Simulation summary

Compound & Case & Theory & Remark & Result \\
\hline
Mn_Si at the (011) twin boundary in C54 TiSi$_2$ & substitution at the Si position 1.1 Å out of the GB plane, 1 solute/1.13 nm², a-axis shortest, c-axis longest & r2SCAN & not checked against measurements & E$_{seg}$ relative to a substitutional site in bulk TiSi$_2$ (negative if bound) -0.31 eV \\
gas-phase reaction Pd(acnac)2 → Pd(acnac) + acnac & acnac: 4-methylamino-3-penten-2-onato & ωB97M-V//PBE0-D3(BJ) & not checked against measurements; unsure, as CCSD(T) disagrees & enthalpy of bond dissociation at 298 K 346.6 kJ/mol; ΔG$_{rxn}$ at 298 K and 1 bar 275 kJ/mol; ΔG$_{rxn}$ at 500 K and 1 bar 225 kJ/mol; ΔG$_{rxn}$ at 700 K and 1 bar 176 kJ/mol \\
non-defect In-O bond near the interface of a-In$_3$GaZn$_2$O$_8$ covered by a-HfO$_2$ & 2.3 Å into the amorphous In3GaZn2O8 from interface 1, total charge 0, reaction: In-O + H2 → In-H + H-O & RPBE + transition-state theory with a kT/h prefactor & one path at one site in one model; the bonds that change differ from those named; not checked against measurements & base-10 logarithm of the zero-point-corrected forward rate in s⁻¹ at 125 °C -1.0; base-10 logarithm of the zero-point-corrected forward rate in s⁻¹ at 400 °C 4.9; log10 of the backward rate constant in s⁻¹, including ZPE correction, at 125 °C 6.8; log10 of the backward rate constant in s⁻¹, including ZPE correction, at 400 °C 9.6 \\
(0001)-oriented α-Al$_2$O$_3$ with a hydroxylated surface (15.3 bridging OH sites/nm²) & band of the O-H stretch of hydrogen-bonded OH bonded to two Al (one mode per cell) at the reacting site after the step O-H* + SiMe2(NMe2)2 → O-SiMe2(NMe2)* + HNMe2, 1.4 nm² surface cell & r²SCAN+rVV10 & the product may have lower forms & avg. bond length (stretching bonds) 0.990 Å; Cartesian force constant of the bonded pair projected onto the bond axis 34.5 eV/Å²; hydrogen-bonded H···N separation 1.68 Å \\